First-principles data

## a single Cu adatom at an A step (with a square microfacet), with Sb in every second site of its edge, of Cu(111)
transition-state theory on r2SCAN+rVV10 results
remark: this method missed its lab check on barriers; the adatom is metastable, as it's lower once it enters or rearranges the surface; the added element's arrangement is assumed
rate per path of hopping along the step's foot (25 °C): 2.9e+08 s⁻¹
rate per path of hopping along the step's foot (100 °C): 1.9e+09 s⁻¹
rate per path of hopping along the step's foot (250 °C): 1.6e+10 s⁻¹
rate per path of hopping along the step's foot (400 °C): 5.2e+10 s⁻¹